Calculated properties

Within vdW-DF-cx, BaSrFeBiO<sub>6</sub> (space group F-43m) (remark: not the ground state; doubtful) is found to have a density of states within about 0.2 eV of the Fermi level of 0.161 states/eV per atom and a spin polarisation near the Fermi level of -80.83 %.
Within r²SCAN, Mo<sub>3</sub>Cr<sub>3</sub>Si<sub>2</sub> (space group R32) (-3% uniaxial strain along [0001]) is found to have a density of states within about 0.2 eV of the Fermi level of 0.586 states/eV per atom, an energy relative to the unstrained cell of 13.43 meV/atom and a uniaxial stress, positive in tension of -11.02 GPa.
Within GGA-PBEsol, a two-dimensional (2D) nanosheet of NiO (on the lattice of SnO) is found to have a density of states within about 0.2 eV of the Fermi level of 0.959 states/eV per atom, a spin polarisation near the Fermi level of 35.34 % and a largest spin moment on one atom of 0.150 μB.
B11 TiAg was studied in PBEsol+SOC, where its density of states within about 0.2 eV of the Fermi level equals 0.610 states/eV per atom.
Fe<sub>2</sub>CoNi (space group I-4m2) was studied in revPBE, where its density of states within about 0.2 eV of the Fermi level equals 0.806 states/eV per atom, its mean Fermi velocity equals 2.978 10⁵ m/s, its spin polarisation near the Fermi level equals -48.95 % and its largest spin moment on one atom equals 2.598 μB.
Zn<sub>3</sub>Se<sub>2</sub>Te (space group P-3m1) was studied in WC, where its density of states within about 0.2 eV of the Fermi level equals 0.212 states/eV per atom.
Within GGA-PBEsol, TaNbC<sub>2</sub> (space group P4/mmm) (+0.75% uniaxial strain along [110]) is found to have a density of states within about 0.2 eV of the Fermi level of 0.331 states/eV per atom, a mean Fermi velocity of 8.686 10⁵ m/s, an energy relative to the unstrained cell of 1.039 meV/atom and a uniaxial stress, positive in tension of 4.367 GPa.
ZrTiSe<sub>4</sub> (space group P-4m2) was studied in AM05 (remark: doubtful), where its density of states within about 0.2 eV of the Fermi level equals 0.123 states/eV per atom.